When the etch step (*Si)2(*SiH)Si• + CH3F(g) → (*Si)2(*SiH)SiF + CH3(g) (the dangling bond taking F from CH3F) on H-terminated Si(100)-(2×1) (one H per dimer atom) (A_cell = 1.18 nm²) is calculated with r2SCAN+rVV10 (remark: its k-points omit Γ, so the gap may be too wide), the lowest unoccupied energy level of the slab relative to vacuum after the reaction step and removal of any gaseous product is -3.79 eV.
We ran HSE06-D3(BJ)//r2SCAN+rVV10 on the reaction O-Mg(C5H5)* + H2O2 → O-Mg(OOH)* + CpH (co-reactant's ligand exchange; following O-H* + MgCp2 → O-Mg(C5H5)* + CpH; the grafted Mg is bonded to one O and one OH of the surface) on α-cristobalite SiO2(101) with 4.9 single silanols per nm² (1.63 nm² cell) and found that its slab LUMO energy relative to vacuum after the reaction step (any gaseous product removed) is -1.66 eV.